At the r²SCAN level, Ba2Al7Sn in P-4m2 shows a σ_abs/V for a small spherical nanoparticle in water at λ = 400–700 nm of 11 μm²/μm³ and a σ_abs/V for a small spherical nanoparticle in water at λ = 700–1350 nm of 4.1 μm²/μm³.
At the r2SCAN+rVV10 level, BaAuSb3 in P21/m shows an Im ε_inter at ħω = 0.5 eV of 36, an Im ε_inter at ħω = 0.75 eV of 20, an Im ε_inter at ħω = 1 eV of 18, an Im ε_inter at ħω = 1.25 eV of 22, an Im ε_inter at ħω = 1.5 eV of 25 and an Im ε_inter at ħω = 2 eV of 16.
At the HSE level, Sr3Fe3N5 in P-1 shows a calculated minimum vertical gap between the valence and conduction bands of 2.11 eV.
At the r2SCAN+U level, Co₇(TeO₃)₄Br₆ in C2/c, monoclinic shows a bulk modulus B0 of 33 GPa.
At the r²SCAN level, YbPdAl in Pnma, orthorhombic shows a formation enthalpy of -0.85 eV/atom.
According to HSE, Zn2(SeO3)Cl2 in P21/c has a calculated bandgap of 5.67 eV.
According to r²SCAN, Sc2SbN in P4/nmm has a minimum Sc–N interatomic distance of 2.06 Å and a minimum Sc–Sb interatomic distance of 2.97 Å.
According to r²SCAN, Ca₂Mg₃Sn₄ in Cmce, orthorhombic has an electric field gradient (EFG) Vzz at calcium nuclei of 0.50 ×10²¹ V/m², a ηQ(Ca) of 0.92, an abs(CQ) for Ca of 0.496 MHz and a highest zero-field quadrupole resonance frequency of the Ca nuclei of 0.097 MHz.
At the r2SCAN+rVV10 level, hydrogen silsesquioxane in R3̄, rhombohedral shows a minimum H–Si interatomic distance of 1.46 Å and a minimum Si–O interatomic distance of 1.62 Å.
At the r2SCAN+rVV10 level, HfInBi₂ in R3̄m, rhombohedral shows a hyperbolic spectral bandwidth Δ(ħω) of 0.70 eV and an interband ε2 averaged over 800–2500 nm of 27.
According to r²SCAN, Na₂CeTiS₄ in P2/m, monoclinic has a cerium 5d occupation number per atom of 1.9, a cerium 4f occupation number per atom of 1.2, a mean energy of the filled cerium 4f states measured from the Fermi level of -0.51 eV, a titanium 3d occupation number per atom of 2.5, a mean energy of the filled titanium 3d states measured from the Fermi level of -2.62 eV and a sulfur 3p occupation number per atom of 4.9.
According to r²SCAN, La₂MgSiO₆ in R3̄, rhombohedral has a conduction-band effective mass of 0.95 m_e.
According to r²SCAN, ScNi2B in P6222 has a bulk modulus B0 of 169 GPa.
According to r2SCAN+rVV10, the 119Sn Mössbauer parameters of Ca₂SnAs₂ in P4/mbm, tetragonal has an isomer shift (IS) at the Sn site relative to CaSnO₃ or SnO₂ of 2.40 mm/s, a ΔEQ(Sn) of 0.70 mm/s, an electric field gradient (EFG) Vzz at tin nuclei of -8.40 ×10²¹ V/m² and a ηQ(Sn) of 0.00.
According to r²SCAN, Ti2Ni9Zn in P4/mmm has a magnetization M of 0.11 μB/atom.
According to r²SCAN, CaSiP₂ in P4₁2₁2, tetragonal has a silicon 3p occupation number per atom of 2.5, a phosphorus 3p occupation number per atom of 4.2 and a VBM-referenced center of mass of the occupied P 3p partial DOS of -2.37 eV.